| compound | symmetry | system | theory | remark | result |
|---|---|---|---|---|---|
| cobalt monosilicide | P2$_{1}$3 | freestanding (100) thin film (t = 0.66 nm), 12 atomic planes, top and bottom both Co/Si-terminated, each 0.87 Å from the next Co/Si layer inward as cut, ordered overlayer of 5.2 F adatoms per nm² on the upper surface | r2SCAN | magnetic here, unlike the bulk, perhaps spuriously | relaxed interlayer spacing (layers 1 and 2 from the top, negative as they have swapped) -0.289 Å; relaxed interlayer spacing (layers 2 and 3 from the top) 0.784 Å; relaxed interlayer spacing (layers 3 and 4 from the top) 0.246 Å |
| B3 aluminum phosphide | - | chromium at an interstitial site | HSE06 | a lower state may be missing; less sure for a partly filled d or f shell; a charge may not be stable; this method missed its lab check | transition level above valence band (+2/+1) 0.15 eV; transition level below conduction band (+2/+1) 2.13 eV |
| molybdenum | Im$\bar{3}$m | substitutional lanthanum dopant | LAK + defect scattering theory | - | residual resistivity in the dilute limit 6.40 μΩ cm per at.% |
| α-cristobalite SiO2(101) with 4.9 single silanols per nm² | - | C atom (in C6H15HfN2; bonded to 3 H and C; 4.1 Å above the adsorbate-free surface's top heavy atom) of the adsorbed product of the step O-Hf(NEtMe)3* → O-Hf(NEtMe)(NMeCHMe)* + HNEtMe (earlier: Hf(NEtMe)4 binds at O-H and loses NEtMe as HNEtMe), coverage 0.61 per nm² | HSE06 ΔSCF on r2SCAN+rVV10 geometries | not checked against measurements; the product may have lower forms | core-level C 1s binding-energy shift (relative to C bonded to 3 H and C in gaseous Hf(NEtMe)4) -0.16 eV |
| bare Cu(111) surface versus a methylated amorphous SiO$_{2}$ surface used to model SiOCH, with 2.8 Si-CH$_{3}$ and 1.4 OH per nm² | - | initial uptake of bis(ethylcyclopentadienyl)ruthenium after the inhibitor aniline (100 Pa; a full layer wherever it stays), p$_{precursor}$ = 10 Pa | transition-state theory on rev-vdW-DF2//r2SCAN+rVV10 (no better than guessing on published processes) | this method missed its lab check on sticking probabilities; first steps on ideal surfaces, not a film's selectivity; one patch of a glass that a learned potential made; the limits are for a further step that takes 1 s or no time; the slab may have a lower form; this approach missed its lab check on selectivity; uptake on Cu(111) is rough; uptake on SiOCH is rough | lower limit of log10 of the uptake rate on Cu(111) over that on SiOCH (150 °C) 12.1; lower limit of log10 of the uptake rate on Cu(111) over that on SiOCH (250 °C) 11.2; lower limit of log10 of the uptake rate on Cu(111) over that on SiOCH (350 °C) 8.9; upper limit of log10 of the uptake rate on Cu(111) over that on SiOCH (150 °C) 17.2; upper limit of log10 of the uptake rate on Cu(111) over that on SiOCH (250 °C) 13.0; upper limit of log10 of the uptake rate on Cu(111) over that on SiOCH (350 °C) 10.4 |
| InGaZnO4 | P2/m | Ag on Ga's site, Ga and Zn ordered in rows, charge +1, spin 1/2, about Cs symmetry, nucleus: O with 2 Ga at 1.89 to 1.91 Å and 1 Zn at 2.02 Å, 2.62 Å from the atom with the most spin, mean of 2 alike | DD-PBE0 on HSE06 geometries | - | isotropic ¹⁷O hyperfine coupling a -3.36 MHz; axial ¹⁷O hyperfine coupling b (A∥ = a + 2b) -5.64 MHz; quadrupole coupling eQVzz/h of ¹⁷O 4.81 MHz; net spin on the atom (in its Voronoi cell) 0.029 electrons |
| an isolated pair of neutral Fe and Ni atoms | - | lowest electronic state found, relative to the separate atoms | scalar-relativistic PBE0 | not checked against measurements | interaction energy (0.25 Å apart) 7811.7 eV; interaction energy (0.3 Å apart) 5044.0 eV; interaction energy (0.35 Å apart) 3437.0 eV; interaction energy (0.4 Å apart) 2421.7 eV; interaction energy (0.45 Å apart) 1659.7 eV; interaction energy (0.5 Å apart) 1155.0 eV |
| aqueous [Ga(CH3O3S)(H2O)5]²⁺ | - | octahedral, singlet, ligand bound by 1 sulfuryl O; ligand, in any protonation state: methanesulfonate | B3LYP-D4/C-PCM with no outer waters | - | O-H bond length of the most positive H 0.974 Å; zero-point energy 470.1 kJ/mol; coordination number of Ga 6 |
| the reaction Ru(acac)2(CO)* → Ru(acac)(CO)* + acac* on Al-terminated RuAl(100) | - | acac: acetylacetonate | optB88-vdW//rev-vdW-DF2 | the same calculation in rev-vdW-DF2 missed its lab check; no saddle was found on the path | energy of the proposed path's top above the adsorbed reactant 0.40 eV |
| the aqueous equilibrium [NbO(OH)4(H2O)]⁻ + C6H6O2 ⇌ [NbO(C6H4O2)(OH)2(H2O)]⁻ + 2 H2O | - | ligand, in any protonation state: catecholate | ωB97M-V/SMD//B3LYP-D4 with 12 explicit outer waters | not checked against measurements, and ωB97M-V/SMD's mean absolute error on binding constants is 1.8 log units | log10 of the equilibrium constant at 25 °C 7.6; standard Gibbs energy of reaction at 25 °C -43.4 kJ/mol |
| SiMe3(NHSiMe3) adsorbed on a free monolayer of h-BN | - | coverage 0.74 per nm², intact | r2SCAN+rVV10 | - | deformation energy of the surface 0.00 eV; deformation energy of the adsorbate 0.04 eV; interaction energy of the deformed adsorbate and surface -0.53 eV; nonlocal dispersion term of the adsorption energy -0.38 eV |
| Au_2 on O-terminated TiN(111), O filling every site of the next N layer | - | most stable structure located, not reacted with the substrate | r2SCAN+rVV10 | this method missed its lab check; rests on an intact structure that is metastable against reacting with the surface; an idealized termination | binding energy per atom against isolated adatoms (positive if bound) 1.14 eV; energy to detach one atom as an isolated adatom 2.28 eV |
| second transition state in the aqueous cleavage of the Si-F bond of Si(SiH3)3-F (a cluster model of silicon after a halogen's etch) by water (helped by F⁻) | - | 3 further explicit waters, etchant at 1 mol/L, associative path; at this point: Si-F breaks | ωB97M-V/SMD//B3LYP-D4 | - | Si-F Wiberg bond order (bond to the leaving group) 0.19; intrinsic atomic orbital charge on the central Si 0.63 e; intrinsic atomic orbital charge on the leaving F -0.69 e |
| monoclinic gallium(III) oxide | - | zinc dopant on a gallium site, global-minimum configuration found for each charge state | HSE06 | not checked against measurements | relaxation volume (charge 0) 3.7 Å³ |
| the gas-phase reaction HfCl3Br → HfCl2Br + Cl | - | - | PBE0-D3(BJ) | - | Hf-Cl distance to the leaving ligand in the reactant 2.301 Å; total Wiberg-Mayer bond order to the leaving ligand 1.08; relaxed force constant of the bond that breaks 263 N/m; Bader charge on the leaving ligand in the reactant -0.60 e; electronic dissociation energy to unrelaxed fragments 531 kJ/mol |
| HfO$_{2}$/GaAs(110) stack | - | As atom (bonded to 3 Ga at 2.47 to 2.48 Å and 1 Hf at 3.28 Å; 0.7 Å into the GaAs from the interface) in a stack | r2SCAN ΔSCF on HSE06 geometries | atoms' shifts narrowly missed their lab check; one small model of the interface | core-level As 3d binding-energy shift (relative to the mean line inside the GaAs) -0.41 eV |
| amorphous indium-gallium oxide (1:2 In:Ga) | - | O atom (bonded to 2 In and 2 Ga at 1.96 to 2.26 Å), defect-free, melt-quenched sample 1 | r2SCAN with semicore states | such values missed their lab check; a learned potential made the glass | quadrupole coupling C_Q of ¹⁷O 1.19 MHz |
| clean (100) facet of the cubic polymorph of TaN (distorted structure) | - | surface N atom (bonded to 3 Ta, and to Hf of the adsorbate; 0.7 Å above the adsorbate-free surface's top heavy atom) beside intact adsorbed HfCp(NMe2)3, adsorbed at a surface density of 0.65 × 10¹⁴ per cm² | r2SCAN on r2SCAN+rVV10 geometries | the thin slab distorts; the surface is metastable, as it has a lower form; a bond of the surface opens | Bader charge of N (ground state) -1.51 e; Bader charge of N (with the core hole, counting its charge) -1.30 e |
| gas-phase dissociative electron attachment e⁻ + BiPh2 → BiPh + Ph⁻ | - | - | PBE0-D3(BJ)//ωB97X-D3(BJ) | not checked against measurements | thermochemical threshold energy at 0 K 1.29 eV |
| NH$_{2}$ adsorbed on the clean GaAs(110) surface | - | adsorbed as the whole molecule, 0.74 per square nanometre | r2SCAN+rVV10 | this method missed its lab check | adsorption energy (negative if bound) -1.86 eV |
| gas-phase dissociative ionization e⁻ + AlH(nBu) → Al(nBu) + H⁺ + 2 e⁻ | - | - | ωB97M-V//ωB97X-D3(BJ) | not checked against measurements | thermochemical threshold energy at 0 K 15.36 eV |
| isolated Cd⁰–W⁰ atom pair | - | lowest state found, a positive value means W is the positive end of the dipole | scalar-relativistic r2SCAN | - | dipole moment (0.4 Å apart) -0.45 D; dipole moment (0.45 Å apart) 1.62 D; dipole moment (0.5 Å apart) 2.63 D; dipole moment (0.6 Å apart) -0.96 D; dipole moment (0.7 Å apart) 3.72 D; dipole moment (0.8 Å apart) 3.36 D |
| gas-phase reaction Zr(MeCp)2Me(OMe) + NH3 → Zr(MeCp)2Me(NH2) + MeOH | - | - | ωB97M-V//PBE0-D3(BJ) | not checked against measurements | reaction enthalpy at 298 K 66.4 kJ/mol; Gibbs energy of reaction at 298 K and 1 bar 64 kJ/mol; Gibbs energy of reaction at 500 K and 1 bar 61 kJ/mol; Gibbs energy of reaction at 700 K and 1 bar 56 kJ/mol |
| nickel monoaluminide | Pm$\bar{3}$m | hydrogen atoms inserted at random interstitial positions, concentration of 6.1 per 100 host sites | PBEsol | - | typical distance from H to the nearest H 3.72 Å; typical distance from H to the nearest Al 2.05 Å; typical distance from H to the nearest Ni 1.58 Å; typical distance from Al to the nearest Al 2.83 Å; typical distance from Al to the nearest Ni 2.44 Å; typical distance from Ni to the nearest Ni 2.84 Å |